{"formula": "Ba-Mg compound Ba2Mg17", "sg": "R-3m", "case": "neutral missing Ba atom (v_Ba), 38-atom supercell", "xc": "PBEsol", "density of states within about 0.4 eV of the Fermi energy [states/eV per atom]": 0.514}
{"formula": "magnesium nickel phosphide MgNi2P2", "sg": "I4/mmm", "case": "substitutional Al on the Ni site (Al_Ni), substituted fraction x = 1/10", "xc": "r2SCAN", "density of states within about 0.4 eV of the Fermi energy [states/eV per atom]": 0.313}
{"formula": "barium calcium yttrium telluride Ba2CaYTe4", "sg": "P2/m", "case": "neutral Ca on the Y site (Ca_Y), 32-atom supercell", "xc": "HSE06", "density of states within about 0.4 eV of the Fermi energy [states/eV per atom]": 0.249}
{"formula": "L21 Co2FeGe", "case": "substitutional Pt on the Ge site (Pt_Ge), dopant: Pt, 12.5%", "xc": "PBEsol", "density of states within about 0.4 eV of the Fermi energy [states/eV per atom]": 0.923, "spin polarization P close to the Fermi level [%]": -55.58, "net spin magnetisation per cell [μB]": 42.63, "largest single-site spin moment (m_max) [μB]": 2.832}
{"formula": "L12 Co3V", "case": "substitutional Sb on the Co site (Sb_Co), substituted fraction x = 1/24", "xc": "optPBE-vdW", "density of states within about 0.4 eV of the Fermi energy [states/eV per atom]": 1.010}
{"formula": "Ti-Co-Ni-Zn compound TiCoNiZn", "sg": "I-4m2", "case": "substitutional Mn on the Co site (Mn_Co), substituted fraction x = 1/8", "xc": "HSE06", "density of states within about 0.4 eV of the Fermi energy [states/eV per atom]": 0.333}
{"formula": "Ge2Ru3Sc3Si", "sg": "P-62m", "xc": "HISS", "density of states within about 0.4 eV of the Fermi energy [states/eV per atom]": 0.119}
{"formula": "Zr6SiSb2", "sg": "P31m", "case": "Nb substituting for Zr (12-fold site), 1 in 18", "xc": "PBEsol", "density of states within about 0.4 eV of the Fermi energy [states/eV per atom]": 0.725}
{"formula": "yttrium nickel aluminum boride YNi3AlB", "sg": "P6/mmm", "case": "neutral C at an interstitial site (C_i), 36-atom supercell", "xc": "BEEF-vdW", "density of states within about 0.4 eV of the Fermi energy [states/eV per atom]": 0.581}
{"formula": "LaMo23Ir8", "sg": "I-4m2", "xc": "r2SCAN", "remark": "doubtful: the cell's symmetry or starting geometry may have kept it from a lower structure", "density of states within about 0.4 eV of the Fermi energy [states/eV per atom]": 1.072}
{"formula": "delta-Al3Pd2", "case": "substitutional Cu on the Pd site (Cu_Pd), substituted fraction x = 1/18", "xc": "HSE06", "density of states within about 0.4 eV of the Fermi energy [states/eV per atom]": 0.202}
{"formula": "Mn5Si3-type Si3Y5", "case": "substitutional Ta on the Y site (Ta_Y) (15-fold site), substituted fraction x = 1/20", "xc": "optB88-vdW", "density of states within about 0.4 eV of the Fermi energy [states/eV per atom]": 0.671}
{"formula": "scandium sulfide Sc5S7", "sg": "C2/m", "xc": "PBEsol", "density of states within about 0.4 eV of the Fermi energy [states/eV per atom]": 0.243}
{"formula": "Fe-Pt-Ni compound Fe4Pt3Ni", "sg": "C2/m", "case": "substitutional Co on the Pt site (Co_Pt) (next to 8 Fe, 2 Ni and 2 Pt), dopant: Co, 16.7%", "xc": "optPBE-vdW", "density of states within about 0.4 eV of the Fermi energy [states/eV per atom]": 0.921, "spin polarization P close to the Fermi level [%]": -24.00, "net spin magnetisation per cell [μB]": 25.87, "largest single-site spin moment (m_max) [μB]": 2.754}
{"formula": "lanthanum indium nitride La9In3N2", "sg": "P-3m1", "xc": "HISS", "density of states within about 0.4 eV of the Fermi energy [states/eV per atom]": 0.541}
{"formula": "V-Ir-Al compound V6IrAl", "sg": "Pm-3", "xc": "r2SCAN", "density of states within about 0.4 eV of the Fermi energy [states/eV per atom]": 0.885}
{"formula": "C3Cu2S3", "sg": "P-1", "case": "substitutional Bi on the Cu site (Bi_Cu) (site 1 of 3), dopant: Bi, 12.5%", "xc": "HSE06", "density of states within about 0.4 eV of the Fermi energy [states/eV per atom]": 0.115}
{"formula": "niobium silicide Nb5Si3", "sg": "Fmmm", "case": "substitutional Sc on the Nb site (Sc_Nb) (4-fold site), substituted fraction x = 1/20", "xc": "PBEsol", "density of states within about 0.4 eV of the Fermi energy [states/eV per atom]": 0.385}
{"formula": "titanium rhodium phosphide TiRhP", "sg": "P31m", "case": "neutral Ti on the Rh site (Ti_Rh), 27-atom supercell", "xc": "SCAN+rVV10", "density of states within about 0.4 eV of the Fermi energy [states/eV per atom]": 0.612}
{"formula": "niobium molybdenum chromium nitride NbMo2CrN4", "sg": "P3m1", "case": "substitutional vanadium on the Nb site, substituted fraction x = 1/4", "xc": "PBEsol", "density of states within about 0.4 eV of the Fermi energy [states/eV per atom]": 0.513}
{"formula": "Ba-Ag-Zn-Pb compound BaAgZn2Pb", "sg": "Imm2", "xc": "r2SCAN", "density of states within about 0.4 eV of the Fermi energy [states/eV per atom]": 0.451}
{"formula": "Pt-Sn compound Pt7Sn", "sg": "Fm-3m", "xc": "vdW-DF2", "density of states within about 0.4 eV of the Fermi energy [states/eV per atom]": 1.170}
{"formula": "indium telluride InTe", "sg": "Fm-3m", "case": "substitutional Cu on the In site (Cu_In), substituted fraction x = 1/16", "xc": "vdW-DF-C09", "density of states within about 0.4 eV of the Fermi energy [states/eV per atom]": 0.409}
{"formula": "As3SSc8Te4", "sg": "R-3m", "case": "neutral H at an interstitial site (H_i), 32-atom supercell", "xc": "vdW-DF3-opt2", "density of states within about 0.4 eV of the Fermi energy [states/eV per atom]": 0.459}
{"formula": "barium calcium platinum boride Ba2CaPt7B2", "sg": "C2/m", "case": "neutral missing B atom (v_B), 36-atom supercell", "xc": "rev-vdW-DF2", "density of states within about 0.4 eV of the Fermi energy [states/eV per atom]": 0.331}
{"formula": "cobalt gallium germanide Co3Ga2Ge2", "sg": "Immm", "case": "substitutional Rh on the Co site (Rh_Co) (8-fold site), dopant: Rh, 6.67%", "xc": "N12", "density of states within about 0.4 eV of the Fermi energy [states/eV per atom]": 0.579}
{"formula": "gold copper germanide Au4Cu4Ge", "sg": "I4/mmm", "case": "substitutional Ga on the Au site (Ga_Au), substituted fraction x = 1/12", "xc": "HSE06", "density of states within about 0.4 eV of the Fermi energy [states/eV per atom]": 0.253}
{"formula": "Mg5HfAu6", "sg": "P-1", "case": "neutral Mg vacancy (site 3 of 3), 24-atom cell", "xc": "r2SCAN+rVV10", "density of states within about 0.4 eV of the Fermi energy [states/eV per atom]": 0.368}
{"formula": "barium niobium oxide Ba2Nb5O9", "sg": "P4/mmm", "case": "substitutional Sb on the Nb site (Sb_Nb) (5-fold site), substituted fraction x = 1/10", "xc": "r2SCAN", "density of states within about 0.4 eV of the Fermi energy [states/eV per atom]": 0.206}
{"formula": "TaWS2Te2", "sg": "P3m1", "case": "Sb substituting for Te (site 2 of 4), 1 in 12", "xc": "optB88-vdW", "remark": "doubtful: the average over energy may be far from the value at the Fermi level itself, and can even change the other way", "density of states within about 0.4 eV of the Fermi energy [states/eV per atom]": 0.497}
{"formula": "Mg-La-Sc compound Mg6LaSc", "sg": "P4/mmm", "case": "neutral missing Mg atom (v_Mg) (next to 2 La, 10 Mg and 2 Sc), 32-atom supercell", "xc": "HSE06", "density of states within about 0.4 eV of the Fermi energy [states/eV per atom]": 0.495}
{"formula": "Mg-V-Ga compound MgV2Ga4", "sg": "I4/mmm", "case": "neutral missing Ga atom (Va_Ga), 28-atom supercell", "xc": "PBEsol", "density of states within about 0.4 eV of the Fermi energy [states/eV per atom]": 0.641}